First-principles data

crystal & space group & system & method & remark & highest Γ-point phonon frequency [cm^-1] \\
\hline
ordered GaP0.5As0.25Sb0.25 & I-4 & - & GFN1-xTB (tight binding) & without LO-TO splitting & 311 \\
ZrTe2 & - & two-dimensional crystal & LDA & without LO-TO splitting & 219 \\